formula & space group & case & measured & method & lattice constant a [Å] & lattice constant c [Å] & density [g/cm³] & mean distance to the nearest neighbour [Å] & shortest distance from Si to its first shell of neighbours [Å] & longest distance from Si to its first shell of neighbours [Å] \\
\hline
Pt2Si & P-62m & +1.5% uniaxial strain along [1-100] & unstrained Pt2Si (Fe2P type, P-62m): a = 6.44, c = 3.573 Å; unstrained Pt2Si (β, Fe2P type, P-62m): density = 16.271 g/cm³ (X-ray density) & DFT-PBEsol & 6.553 & 3.522 & 16.09 & 2.416 & 2.364 & 2.535 \\